We ran r²SCAN+rVV10//rev-vdW-DF2 on the reaction CHCHCHCHCH* → CHCHCCHCH* + H* on Mo(110) (remark: the same calculation in rev-vdW-DF2 missed its lab check) and found that its activation barrier from the adsorbed reactant is 0.40 eV.